| Formula | Space group | Case | Theory | Remark | Result |
|---|---|---|---|---|---|
| SrCoSi | P4/nmm | (100) surface, 9.7 Å film | HSEsol | - | vacuum work function 3.16 eV |
| triclinic ordered NiNb2S4Te1.5Se0.5 | P1 | - | r2SCAN+D3(BJ) | - | enthalpy of formation -0.87 eV/atom |
| ZrNiSi | Imm2 | neutral C interstitial, 24-atom cell | DFT (PBEsol) | - | average DOS within approximately ±0.4 eV of the Fermi level 0.530 states/eV per atom |
| orthorhombic RhAsS | Pca21 | - | DFT (r2SCAN) | - | enthalpy of formation -0.76 eV/atom |
| hexagonal Ti2Si | P-62m | - | DFT (PBEsol) | - | calculated bandgap 0.00 eV |
| monoclinic NbMoHfTiO8 | P2 | - | DFT (PBEsol) | - | enthalpy of formation -2.78 eV/atom |
| MgY2F8 | C2/m | - | SCAN | - | calculated minimum direct band gap 8.073 eV |
| tetragonal SrAuP | I-4m2 | neutral V_P center, 30-atom supercell, referenced to the pure elements | vdW-DF2 | doubtful: it includes the strain energy of another functional's geometry | defect formation energy 0.97 eV |
| cubic ordered Sr0.75Ca0.25O | Pm-3m | neutral He_i center, 32-atom supercell, referenced to the pure elements | SevenNet-l3i5+D3(BJ) (machine-learned potential) | - | defect formation energy 0.89 eV |
| orthorhombic BaNiO2 | Cmcm | (100) facet, 14.1 Å thin film | GAM | doubtful: it includes the strain energy of another functional's geometry | surface formation energy 1.14 J/m² |
| tetragonal MgCu6Si2 | P4/mmm | neutral V_Mg center, 36 atoms/cell | DFT (r2SCAN) | - | average DOS within approximately ±0.4 eV of the Fermi level 0.294 states/eV per atom |
| tetragonal BaAg3In4 | P4/mmm | neutral V_In center, 32-atom supercell, referenced to the pure elements | DFT (PBEsol) | - | defect formation energy 1.23 eV |